First-principles data

Compound, System, Method, Remark, Energy relative to the wurtzite film [meV per formula unit]
"La-substituted Al₀.₆₇Sc₀.₃₃N in the layered hexagonal phase, kept flat, with La at 16.7% cation-site occupancy", "clamped to the wurtzite phase's (0001) plane at -3% biaxial strain, one quasi-random Al24Sc16La8N48 cell", HSE06 on r2SCAN+rVV10 geometries, not checked against measurements, 372.3
"Y-substituted GaN in the layered hexagonal phase, kept flat, with Y at 33.3% cation-site occupancy", "clamped to the wurtzite phase's (0001) plane at -2% biaxial strain, one quasi-random Ga32Y16N48 cell", HSE06 on r2SCAN+rVV10 geometries, not checked against measurements, 391.5